Calculated properties

Within MGGAC, FeCoSi [P3m1] is found to have a density of states N(E) averaged over approximately EF ± 0.2 eV of 0.251 states/eV per atom, a spin polarisation near the Fermi level of 78.01 % and a largest local magnetic moment (spin contribution) of 2.925 Bohr magnetons.